Formula & System & Functional & Remark & Result \\
\hline
interstitially dissolved carbon at the asymmetric 86° boundary between (8 $\bar{9}$ 1 5) and (4 $\bar{3}$ $\bar{1}$ $\bar{1}$5) facing planes in hcp ruthenium & site ranked 35 of 84 from the most stable by a learned potential, 0.97 solute atoms per nm² & PBEsol + Landauer transport & the same calculation in r2SCAN missed its lab check on pure metals' clean boundaries & additional specific resistance due to the solute 0.051 fΩ m²; AR 0.867 fΩ m²; mean electron reflection probability for incidence from the (8 $\bar{9}$ 1 5) grain 55.7 %; mean electron reflection probability for incidence from the (4 $\bar{3}$ $\bar{1}$ $\bar{1}$5) grain 61.4 %; conductance per area from the Landauer formula 0.6760 ×10¹⁵ S/m² \\
C_i at the fcc Rh asymmetric Σ75 (3 $\bar{4}$ 0)/(2 $\bar{1}$1 10) GB (52.2° misorientation) & site ranked 1 of 141 from the most stable by a learned potential, 0.92 solute atoms per nm² & PBEsol + Landauer transport & the same calculation in r2SCAN missed its lab check on pure metals' clean boundaries & additional specific resistance due to the solute 0.001 fΩ m²; AR 0.424 fΩ m²; mean electron reflection probability for incidence from the (3 $\bar{4}$ 0) grain 49.8 %; mean electron reflection probability for incidence from the (2 $\bar{1}$1 10) grain 49.2 %; conductance per area from the Landauer formula 1.168 ×10¹⁵ S/m² \\
interstitial oxygen in the Σ9 (221)[1$\bar{1}$0] symmetrical tilt boundary of CsCl-structured RuAl & 3.75 solute atoms per nm² & PBEsol + Landauer transport & the same calculation in r2SCAN missed its lab check on pure metals' clean boundaries; may not be converged & additional specific resistance due to the solute 0.308 fΩ m²; AR 1.13 fΩ m²; R̄ 60.9 %; conductance per area from the Landauer formula 0.5401 ×10¹⁵ S/m² \\
S at the Σ3 (112)[1$\bar{1}$0] symmetric tilt grain boundary (coherent twin) in bcc Mo & substituting for Mo, 1.37 solute atoms per nm² & r²SCAN + Landauer transport & this method missed its lab check on pure metals' clean boundaries; may not be converged & additional specific resistance due to the solute 0.117 fΩ m²; AR 0.777 fΩ m²; R̄ 48.2 %; conductance per area from the Landauer formula 0.6209 ×10¹⁵ S/m² \\
Cl solute at the Σ13(320)[001] symmetric tilt grain boundary of fcc Cu & substituting for Cu, 1.45 solute atoms per nm² & PBEsol + Landauer transport & the same calculation in r2SCAN missed its lab check on pure metals' clean boundaries; may not be converged & additional specific resistance due to the solute 0.223 fΩ m²; AR 0.339 fΩ m²; R̄ 28.3 %; conductance per area from the Landauer formula 0.8362 ×10¹⁵ S/m² \\
interstitial C at the asymmetric 104° grain boundary (2 -3 5)/(-1 0 -1) in MnP-type NiSi & site ranked 76 of 147 from the most stable by a learned potential, 0.79 solute atoms per nm² & LAK + Landauer transport & the same calculation in r2SCAN missed its lab check on pure metals' clean boundaries; may depend on the cell's size; may not be converged & additional specific resistance due to the solute 0.16 fΩ m²; AR 2.17 fΩ m²; mean electron reflection probability for incidence from the (2 $\bar{3}$ 5) grain 54.8 %; mean electron reflection probability for incidence from the ($\bar{1}$ 0 $\bar{1}$) grain 57.9 %; conductance per area from the Landauer formula 0.2597 ×10¹⁵ S/m² \\
CsCl-type NiAl Σ3 (112)[1$\bar{1}$0] symmetric tilt boundary with Ru replacing Ni & 1.24 solute atoms per nm² & PBEsol + Landauer transport & the same calculation in r2SCAN missed its lab check on pure metals' clean boundaries; may not be converged & additional specific resistance due to the solute 0.097 fΩ m²; AR 0.378 fΩ m²; R̄ 28.4 %; conductance per area from the Landauer formula 0.7522 ×10¹⁵ S/m² \\
Mn substituting for Al at the (211) twin boundary in θ-CuAl2 & 2.71 solute atoms per nm² & PBEsol + Landauer transport & the same calculation in r2SCAN missed its lab check on pure metals' clean boundaries; may include another fault beside the boundary; what a magnetic solute adds depends strongly on the functional; may not be converged & additional specific resistance due to the solute 0.239 fΩ m²; AR 1.11 fΩ m²; R̄ 52.2 %; conductance per area from the Landauer formula 0.4720 ×10¹⁵ S/m² \\
Co at the Σ = 9 (114)[1$\bar{1}$0] symmetric tilt grain boundary in bcc W & substituting for W, 4.69 solute atoms per nm² & PBEsol + Landauer transport & the same calculation in r2SCAN missed its lab check on pure metals' clean boundaries; what a magnetic solute adds depends strongly on the functional; the functionals differ on the solute's moment; may not be converged; its magnetic state is unsure & additional specific resistance due to the solute 0.39 fΩ m²; AR 1.61 fΩ m²; R̄ 60.5 %; conductance per area from the Landauer formula 0.3754 ×10¹⁵ S/m² \\
interstitial C at the Σ3 (112)[1-10] symmetric tilt grain boundary in fluorite CoSi2 & 0.96 solute atoms per nm² & r²SCAN + Landauer transport & this method missed its lab check on pure metals' clean boundaries; may not be converged & additional specific resistance due to the solute 0.060 fΩ m²; AR 1.76 fΩ m²; R̄ 58.8 %; conductance per area from the Landauer formula 0.3338 ×10¹⁵ S/m² \\
C11b MoSi$_{2}$ (112)[1$\bar{1}$0] symmetric tilt GB with Ag on Mo sites & 4.89 solute atoms per nm² & r²SCAN + Landauer transport & this method missed its lab check on pure metals' clean boundaries; the solute changed the boundary's structure; may not be converged; sensitive to the cell, as the crystal has few channels & additional specific resistance due to the solute 38.4 fΩ m²; AR 53.3 fΩ m²; R̄ 87.4 %; conductance per area from the Landauer formula 0.01641 ×10¹⁵ S/m² \\
H at the Σ11 (113)[1-10] symmetric tilt grain boundary in fcc Al & interstitial, 2.52 solute atoms per nm² & LAK + Landauer transport & the same calculation in r2SCAN missed its lab check on pure metals' clean boundaries; may not be converged & additional specific resistance due to the solute 0.033 fΩ m²; AR 0.393 fΩ m²; R̄ 35.7 %; conductance per area from the Landauer formula 0.9083 ×10¹⁵ S/m² \\
Ti substituting for Al at the Σ5 (310)[001] symmetric tilt grain boundary in L12 Al$_{3}$Sc & 0.95 solute atoms per nm² & r²SCAN + Landauer transport & this method missed its lab check on pure metals' clean boundaries; what a magnetic solute adds depends strongly on the functional; the functionals differ on the solute's moment; may not be converged & additional specific resistance due to the solute 0.1 fΩ m²; AR 1.89 fΩ m²; R̄ 52.2 %; conductance per area from the Landauer formula 0.2766 ×10¹⁵ S/m² \\
Mo substituting for Ti at the (011) twin boundary in C54 TiSi$_{2}$ & 3.53 solute atoms per nm², with a the shortest axis and c the longest & r²SCAN + Landauer transport & this method missed its lab check on pure metals' clean boundaries; the solute hardly binds there; the solute's site lies off the boundary plane; may not be converged & additional specific resistance due to the solute 0.625 fΩ m²; AR 1.45 fΩ m²; R̄ 47.0 %; conductance per area from the Landauer formula 0.3239 ×10¹⁵ S/m² \\
C segregated to the Σ11 (113)[1$\bar{1}$0] symmetric tilt GB in face-centred cubic Ir & interstitial, 8.16 solute atoms per nm² & r²SCAN + Landauer transport & this method missed its lab check on pure metals' clean boundaries & additional specific resistance due to the solute 0.385 fΩ m²; AR 0.671 fΩ m²; R̄ 57.8 %; conductance per area from the Landauer formula 0.8609 ×10¹⁵ S/m² \\